DFT results

crystal & symmetry & case & theory & remark & result \\
\hline
bixbyite In2O3 & Ia-3 & Al on In's site next to Mo on In's site, charge +1, spin 1, on the In site with 6 O at a mean 2.18 Å and the In site with 6 O at a mean 2.19 Å, about C1 symmetry, nucleus: Al with 6 O at 1.94 to 2.15 Å, part of the defect, 3.3 Å from the atom with the most spin & DFT-HSE06 & the isotropic part lacks core polarization & principal ²⁷Al hyperfine coupling of smallest magnitude 10.9 MHz; intermediate-magnitude principal value of the ²⁷Al hyperfine tensor 11.0 MHz; largest-magnitude principal value of the ²⁷Al hyperfine tensor 13.4 MHz \\
aqueous-phase Si–N bond breaking by HF in silicon nitride modeled by the SiF3-N(SiH3)2 cluster & - & microsolvated by 6 extra waters, 1 mol/L etchant, associative route & PBE0-D3(BJ)/SMD//B3LYP-D4 & this method missed its lab check; ωB97M-V's Si-N barriers are far below those from measured etch rates & ΔG‡ at 25 °C (maximum rise in G from the reactants or any prior minimum) 36.0 kJ/mol; base-10 logarithm of the per-bond Eyring rate in s⁻¹ at 25 °C and an etchant concentration of 1 mol L⁻¹ 6.5 \\